Computed values

- hafnium zirconate (space group No. 7), N_i, polar orthorhombic phase, Hf and Zr in alternate (001) planes, charge -2, spin 1/2, about C1 symmetry, nucleus: Zr with 1 N at 2.11 Å and 7 O at 2.14 to 2.61 Å, 2.11 Å from the atom with the most spin: DD-PBE0 on HSE06 geometries (remark: this charge is never the stable one; the isotropic part lacks core polarization) axial hyperfine parameter b of ⁹¹Zr (defined by A∥ = a + 2b) -1.31 MHz